First-principles data

formula	space group	theory	calculated smallest direct gap [eV]
CdSrSc4O8	P-31m, #162	SCAN+rVV10	1.117